First-principles data

MgO (Fm-3m), F on O's site next to interstitial H, charge +1, spin 1/2, about C3v symmetry, nucleus: Mg with 6 O at 2.08 to 2.12 Å, 3.59 Å from the atom with the most spin, mean of 6 alike by PBEsol on HSE06 geometries (remark: this charge is never the stable one; the isotropic part lacks core polarization) => ²⁵Mg isotropic hyperfine coupling constant -1.24 MHz, b(²⁵Mg) = (A∥ − a)/2 -0.20 MHz